First-principles data

CH3-terminated amorphous SiO2 (4.1 Si-CH3 nm⁻²), N atom (in a molecule with no bond to the surface; bonded to N and C) of intact adsorbed benzotriazole, 0.69 nm⁻² coverage; HSE06 ΔSCF on r²SCAN+rVV10 geometries (remark: not checked against measurements; one small patch, and a learned potential made the glass); core-level N 1s binding-energy shift (relative to N bonded to N and C in gaseous benzotriazole) -1.27 eV
sinoite (Si2N2O), (O_N + N_O) complex, charge -2, atom: N with 3 Si at 1.68 to 1.79 Å, 2.3 Å from the defect; PBEsol ΔSCF on r²SCAN geometries (remark: such values missed their lab check); binding-energy shift of the N 1s photoemission peak from its position in the defect-free material -2.20 eV
clean CoSi2(111) with the surface stacking sequence Si/Co/Si, N atom (bonded to O, and to 2 Si and Co of the surface) of intact adsorbed NO, 0.91 nm⁻² coverage; PBEsol ΔSCF on r²SCAN+rVV10 geometries (remark: not checked against measurements); N 1s binding energy shift relative to N bonded to 3 H in gas-phase NH3, with the work function of the adsorbate-free surface added -1.15 eV
clean (0001) surface of β-Si3N4, N atom (bonded to 2 C and Hf) of intact adsorbed Hf(NMe2)4, 0.67 nm⁻² coverage; PBEsol ΔSCF on r²SCAN+rVV10 geometries (remark: not checked against measurements; the surface is metastable, as it has a lower form; partly dissociated, with a bond stretched by over 18%); shift of the nitrogen 1s binding energy from that of nitrogen bonded to 2 C and one Hf in tetrakis(dimethylamino)hafnium vapour 0.46 eV
wurtzite GaN (P63mc), N on Ga's site, charge +2, atom: N with 3 Ga at 1.86 to 1.88 Å, 2.7 Å from the defect; PBEsol ΔSCF on r²SCAN geometries (remark: such values missed their lab check); binding-energy shift of the N 1s photoemission peak from its position in the defect-free material -0.74 eV
AlN, (N_i + H_i) complex, charge 0, atom: N with 4 Al at 1.84 to 1.89 Å, 2.5 Å from the defect; HSE06 ΔSCF on r²SCAN geometries (remark: such values missed their lab check); binding-energy shift of the N 1s photoemission peak from its position in the defect-free material -0.34 eV
bixbyite Y2O3, (Va_O + N_O) complex, charge -1, atom: N with 4 Y at 2.22 to 2.31 Å, part of the defect; PBEsol ΔSCF on r²SCAN geometries (remark: such values missed their lab check); N 1s core-level binding energy shift relative to substitutional N on the O site in charge state -1 0.05 eV
Si3N4/GaN system (polar GaN orientations), N atom (bonded to 2 Si at 1.60 to 1.62 Å with an angle of 144°; 2.8 Å from the defect's centre; 3.5 Å into the amorphous Si3N4 from the interface at the Ga face (0001) of GaN) at an N vacancy (charge -1; 5.1 Å into the amorphous Si3N4 from the interface at the Ga face (0001) of GaN) in a stack; PBEsol ΔSCF on HSE06 geometries (remark: atoms' shifts narrowly missed their lab check; one small model of the interface; includes a wider rearrangement of the stack); EB(N 1s, with defect) − EB(N 1s, same atom without defect) -2.48 eV; N 1s initial-state shift referenced to the same atom without the defect -2.11 eV; final-state component of the N 1s CLS vs. the same atom in the defect-free cell -0.37 eV
bare α-Al2O3(0001), N atom (bonded to 2 C and Zr) of intact adsorbed Zr(NEtMe)4, coverage 0.73 per nm²; HSE06 ΔSCF on r²SCAN+rVV10 geometries (remark: not checked against measurements); shift in nitrogen 1s binding energy from that of nitrogen bonded to 2 C and Zr in gaseous tetrakis(ethylmethylamino)zirconium 0.05 eV
adsorbate-free Si(100) with buckled Si-Si dimers in a p(2×2) arrangement, N atom (in C2H6N; bonded to 2 C, and to Si of the surface) of the adsorbed product of the step HfCp(NMe2)3 → Hf(C5H5)(NMe2)2* + NMe2*, 0.85 nm⁻² coverage; HSE06 ΔSCF on r²SCAN+rVV10 geometries (remark: not checked against measurements; the product may have lower forms); nitrogen 1s binding energy relative to that of N bonded to 2 C and one Hf in cyclopentadienyl tris(dimethylamino)hafnium vapour 0.14 eV
(111) face of TiN with a full O adlayer, one-third H-capped, occupying the positions of the missing next N layer, N atom (in C8H27MoN4; bonded to H, 2 C and Mo; donating 2 H bonds to O; one of 3 alike) of reacted Mo(NMe2)4 (turned into C8H27MoN4 (with H3 from the slab, on O)), 1.08 nm⁻² coverage; PBEsol ΔSCF on r²SCAN+rVV10 geometries (remark: not checked against measurements; an idealized termination; other products may be lower; the hole is probably overscreened in this small cell); core-level N 1s binding-energy shift (relative to N bonded to 2 C and Mo in gaseous Mo(NMe2)4, after adding the adsorbate-free surface's work function) 0.73 eV
bare Rh(111) surface, N atom (in C6H18N3Si; bonded to 2 C and Si, and to Rh of the surface; one of 2 alike) of reacted SiH(NMe2)3 (split into C6H18N3Si (on Rh) and H (on Rh)), 1.01 nm⁻² coverage; PBEsol ΔSCF on r²SCAN+rVV10 geometries (remark: not checked against measurements; other products may be lower); N 1s core-electron binding energy shift (ΔCEBE) from N attached to 2 C and one Si in gaseous (Me2N)3SiH, with the substrate's pre-adsorption work function φ added 0.47 eV
Si4O5N2/Si(001), N atom (bonded to 3 Si at 1.69 to 1.78 Å; 0.6 Å into the Si from the interface) in a stack; HSE06 ΔSCF (remark: atoms' shifts narrowly missed their lab check; one small model of the interface; includes this model's interface dipole); N 1s XPS peak shift towards higher binding energy from the average position inside the amorphous Si4O5N2 -0.91 eV
bare anatase TiO2(101), N atom (in C6H18HfN3; bonded to 2 C and Hf) of the adsorbed product of the step Hf(NMe2)4 → Hf(NMe2)3* + NMe2*, coverage 0.86 per nm²; PBEsol ΔSCF on r²SCAN+rVV10 geometries (remark: not checked against measurements; the product may have lower forms); shift of the nitrogen 1s binding energy from that of nitrogen bonded to 2 C and one Hf in tetrakis(dimethylamino)hafnium vapour 0.33 eV
amorphous HfO2 with 6.7 OH groups/nm², N atom (bonded to N and O) of intact adsorbed N2O, 0.84 nm⁻² coverage; PBEsol ΔSCF on r²SCAN+rVV10 geometries (remark: not checked against measurements; one small patch, and a learned potential made the glass; less sure, as electrons probably drifted into a level that the hole pulls down; functionals disagree widely); core-level N 1s binding-energy shift (relative to N bonded to N and O in gaseous N2O) -2.53 eV
Ir(111)-(2×2) with 0.25 ML of O in fcc sites, N atom (bonded to H and 2 Si; donating an H bond to O) of intact adsorbed SiMe3(NHSiMe3), 0.98 nm⁻² coverage; r²SCAN ΔSCF on r²SCAN+rVV10 geometries (remark: not checked against measurements); core-level N 1s binding-energy shift (relative to N bonded to H and 2 Si in gaseous SiMe3(NHSiMe3), after adding the adsorbate-free surface's work function) -0.57 eV; initial-state part of the N 1s shift (relative to N bonded to H and 2 Si in gaseous SiMe3(NHSiMe3), after adding the adsorbate-free surface's work function) 0.91 eV; final-state (screening) part of the N 1s shift (relative to N bonded to H and 2 Si in gaseous SiMe3(NHSiMe3), after adding the adsorbate-free surface's work function) -1.48 eV
surface-hydroxylated m-ZrO2(-111) (4.5 OH_br/nm²), N atom (in C6H6N; bonded to H and C, and to Zr of the surface) of the adsorbed product of the step OH* + aniline → NHPh* + H2O, 0.75 nm⁻² coverage; HSE06 ΔSCF on r²SCAN+rVV10 geometries (remark: not checked against measurements; the product may have lower forms); N 1s BE shift (ref. N bonded to 2 H and C in PhNH2 gas) -3.30 eV
SiO2 on the polar faces of GaN, N atom (bonded to 1 H at 1.00 Å and 3 Ga at 1.95 to 1.96 Å; bonded to the added H; 6.2 Å into the GaN from the interface at the N face (000-1) of GaN) at interstitial H (charge +1; 5.2 Å into the GaN from the interface at the N face (000-1) of GaN) in a stack; PBEsol ΔSCF on HSE06 geometries (remark: atoms' shifts narrowly missed their lab check; one small model of the interface); N 1s core-level shift (CLS) from the mean binding energy inside the GaN in the absence of the defect 1.03 eV; initial-state (IS) core-level shift ΔEIS of N 1s, with the mean binding energy inside the defect-free GaN taken as zero 0.67 eV; final-state shift ΔE_fin(N 1s) relative to the defect-free GaN interior mean 0.36 eV
bare Cu(111) surface, N atom (in N2; bonded to N) of reacted N2O (split into N2 (on Cu) and O (on Cu)), 1.14 nm⁻² coverage; RPBE ΔSCF on r²SCAN+rVV10 geometries (remark: not checked against measurements; other products may be lower); ΔEB(N 1s) vs. N bonded to N in N2O(g), Φ of the adsorbate-free surface added -4.06 eV
zinc-blende ZnS(110), with one H2S for each top Zn, a third of them split into SH and H, N atom (in C6H18HfN3; bonded to 2 C and Hf; one of 3 alike) of the adsorbed product of the step S-H* + Hf(NMe2)4 → S-Hf(NMe2)3* + HNMe2, 0.82 nm⁻² coverage; r²SCAN ΔSCF on r²SCAN+rVV10 geometries (remark: not checked against measurements; the surface is metastable, as it has a lower form; the product may have lower forms); shift of the nitrogen 1s binding energy from that of nitrogen bonded to 2 C and one Hf in tetrakis(dimethylamino)hafnium vapour -0.67 eV; N 1s core-level shift in the initial-state approximation, referenced to N bonded to 2 C and Hf in gas-phase Hf[N(CH3)2]4 0.36 eV; final-state contribution to the N 1s binding energy shift relative to N bonded to 2 C and Hf in gas-phase Hf(NMe2)4 -1.03 eV
bare NiAl (110) substrate, N atom (bonded to 2 C and Si) of intact adsorbed SiH2(NMe2)2, 1.08 nm⁻² coverage; RPBE ΔSCF on r²SCAN+rVV10 geometries (remark: not checked against measurements; the hole is probably overscreened in this small cell); core-level N 1s binding-energy shift (relative to N bonded to 2 C and Si in gaseous SiH2(NMe2)2, after adding the adsorbate-free surface's work function) -0.45 eV
pristine am-InGaZnO4 surface, N atom (bonded to H and 2 Si, and to Ga of the surface; donating an H bond to O) of intact adsorbed SiMe3(NHSiMe3), 0.86 nm⁻² coverage; HSE06 ΔSCF on r²SCAN+rVV10 geometries (remark: not checked against measurements; one small patch, and a learned potential made the glass; a bond of the surface opens); core-level N 1s binding-energy shift (relative to N bonded to H and 2 Si in gaseous SiMe3(NHSiMe3)) 1.58 eV
rutile SnO2, (N_O + F_O) complex, charge 0, atom: N with 3 Sn at 2.00 to 2.03 Å, part of the defect; HSE06 ΔSCF on r²SCAN geometries (remark: such values missed their lab check); N 1s core-level binding energy shift relative to substitutional N on the O site in charge state -1 0.80 eV
Mo(110) slab with a p(2×1) array of O adatoms in threefold-coordinated hollows (½ monolayer), N atom (bonded to 2 C and Sn; one of 2 alike) of intact adsorbed Sn(NMe2)4, 0.89 nm⁻² coverage; PBEsol ΔSCF on r²SCAN+rVV10 geometries (remark: not checked against measurements; the hole is probably overscreened in this small cell); Fermi-referenced nitrogen 1s binding energy plus the adsorbate-free surface's work function, minus the 1s binding energy of nitrogen bonded to 2 C and Sn in gaseous Sn(NMe2)4 -0.36 eV